compound, symmetry, system, method, remark, single-Li insertion potential [V], relaxation volume of one Li interstitial [Å^3]
monoclinic NiPt₃Si₄, "P2₁/m, #11", point defect Liᵢ, r²SCAN, with one Ni atom pushed out of its site, -0.69, 14.4